When the (10-10) surface of YScIr (P-62m) (18.3 Å film) is calculated with r²SCAN+SOC, the WF is 2.92 eV.
We ran HSE06 hybrid DFT on the (100) surface plane of InPt₂Y₂ (P4/mbm) (15.4 Å thin film) and found that its WF is 3.23 eV.
We ran HSE06 hybrid DFT on the (10-10) surface of Nb4V2Mo3 (P-3m1) (3.9 Å film) and found that its WF is 4.09 eV.
We ran HSE06 hybrid DFT on a (101̄0)-cut slab of Al₃Ga₂IrSc₃ (~12 Å thick, indexed on the ordered crystal's axes, outermost Ga replaced by Sn) and found that its WF is 3.76 eV.
When the (112̄0) surface plane of PdRbF₆ (R3̄m) (7.7 Å thin film) is calculated with r²SCAN+rVV10, the WF is 9.09 eV.
We ran BEEF-vdW on an isolated sheet of Nb₂PtTe₆ (C2/m) (1-layer slab) and found that its WF is 4.84 eV.
We ran r²SCAN+SOC on the (010) surface plane of Ga₂In₄Sr₃ (C2/m) (4.9 Å thin film) and found that its WF is 3.26 eV.
We ran HSE06+D3(BJ) on an isolated sheet of MoV₂Te₆ (C2/m) (2-layer stack) and found that its WF is 4.71 eV.
We ran r2SCAN meta-GGA on the (110) surface plane of Ga₂AgPt₃ (P4/mmm) (6.1 Å thin film) and found that its WF is 4.82 eV.
When a (001) film of InSn2 (about 7 Å thick) is calculated with DFT (PBEsol), the WF is 4.04 eV.
When the (110) surface plane of PdIrHfSc (F4̄3m) (4.6 Å thin film) is calculated with r²SCAN+SOC, the WF is 3.72 eV.
We ran DFT (PBEsol) on the (110) surface plane of CsCl-type TcV (6.3 Å thin film) and found that its WF is 4.89 eV.
When the (010) surface plane of TaZrCrC₃ (Imm2) (8.9 Å thin film) is calculated with r2SCAN meta-GGA, the WF is 3.93 eV.
We ran r2SCAN meta-GGA on the (100) surface plane of Pd₂Y₃ (P4/mbm) (15.4 Å thin film) and found that its WF is 3.35 eV.
When the (112̄0) surface plane of WNbTa₂C₄ (R3m) (7.8 Å thin film) is calculated with N12, the WF is 3.86 eV.
When a (101̄1)-cut slab of Rh₂Cr₂C (~9 Å thick, indexed on the ordered crystal's axes, outermost Cr replaced by Mo) is calculated with DFT (PBEsol), the WF is 4.53 eV.
When the (100) surface plane of CoV₇ (I4/mmm) (6.2 Å thin film) is calculated with r2SCAN meta-GGA, the WF is 4.79 eV.
When the (100) surface plane of In₂ScY₂ (P4/mbm) (11.7 Å thin film) is calculated with HSE06 hybrid DFT, the WF is 3.38 eV.
When a (100) film of Ca2MgPt2 (about 9 Å thick) is calculated with MGGAC, the WF is 3.33 eV.
We ran r2SCAN meta-GGA on the (311) surface plane of L12 SnPd₃ (6.0 Å thin film) and found that its WF is 4.51 eV.
When the (100) surface plane of Ga₄Ca (I4/mmm) (10.8 Å thin film) is calculated with r²SCAN+D3(BJ)-ATM, the WF is 3.97 eV.
When the (100) surface plane of Sc₅SbSe₅ (C2/m) (17.3 Å thin film) is calculated with DFT (PBEsol), the WF is 3.78 eV.
We ran HLE17 on the (110) surface plane of ZrScN₂ (P4/mmm) (11.3 Å thin film) and found that its WF is 2.95 eV.
When the (112̄0) surface plane of Ti₂MgC (R3̄m) (7.7 Å thin film) is calculated with r2SCAN meta-GGA, the WF is 3.38 eV.
We ran HSE06 hybrid DFT on the (001) surface plane of InZn₅Zr₆ (Immm) (19.6 Å thin film) and found that its WF is 3.99 eV.
When a (112̄0)-cut slab of ordered Hf₀.₇₅Ti₀.₂₅P (thickness ≈ 7 Å) is calculated with DFT (PBEsol), the WF is 4.16 eV.
When the (110) surface plane of Cu₃CoSc₄ (P4/mmm) (8.9 Å thin film) is calculated with HISS (remark: doubtful), the WF is 3.62 eV.
When the (100) surface plane of PtNb₄ (C2/m) (13.2 Å thin film) is calculated with r2SCAN meta-GGA, the WF is 3.59 eV.
We ran HSE06 hybrid DFT on the (110) surface plane of AlCo₂Mo (P4/mmm) (7.6 Å thin film) and found that its WF is 4.57 eV.
When the (10-10) surface of ReO3 (P6/mmm) (15.4 Å film) is calculated with DFT-LDA, the WF is 6.87 eV. In experiments on ReO3 (Pm-3m), the work function is 6.75 eV (polycrystalline thin film).
We ran rev-vdW-DF2 on the (010) surface plane of LiCs₂Sb (Cmcm) (13.1 Å thin film) and found that its WF is 2.61 eV.
When the (101) surface plane of BiSc₂O₂ (I4/mmm) (7.0 Å thin film) is calculated with DFT-LDA (remark: doubtful: the k-mesh, or the interpolation on it, may be too coarse), the WF is 3.29 eV.